DFT results

In2GeS4 (1 0 0) surface in Pnma, S-terminated, with Ge beneath, from the bulk band edges; HSE06 hybrid DFT; electron affinity 4.81 eV
BeSiSb2 (1 0 1) surface in I-42d, terminated by a half layer of Sb, with Be beneath, from the bulk band edges; r2SCAN+rVV10; electron affinity 3.86 eV
Zn2InGaO5 (11-20) surface in P63/mmc, Zn2InGaO5-terminated, with Zn2InGaO5 beneath, from the bulk band edges; r2SCAN meta-GGA; electron affinity 4.43 eV
CdAl4P4Se (11-20) surface in R3m, CdAl4P4Se-terminated, with CdAl4P4Se beneath, from the bulk band edges; HSE06 hybrid DFT; electron affinity 3.76 eV
AgCuCdGeSe4 (0 0 1) surface in I-4, terminated by a half layer of AgCu, with 2 Se beneath, from the bulk band edges; HSE06 hybrid DFT; electron affinity 4.42 eV
Ba6Si2O in P21/c, (001) surface, ending in O over 2 Ba, from the bulk band edges; HSE06 hybrid DFT; electron affinity 1.75 eV
RbNaS (1 0 0) surface in P4/nmm, RbNaS-terminated, with RbNaS beneath, from the bulk band edges; r2SCAN+rVV10; electron affinity 1.02 eV
LuNbO4 (lutetium niobate) in P2/c, (0 0 1) slab, O-terminated, with O and LuNb beneath, from the bulk band edges; r2SCAN meta-GGA; electron affinity 3.96 eV